Calculated properties

Crystal; Symmetry; Method; Theoretical min. direct gap (incl. SOC) [eV]
CsTlAs; C2/m; r²SCAN+rVV10; 0.61
HgCd3As2Br2; Pmma, orthorhombic; r²SCAN+rVV10; 1.41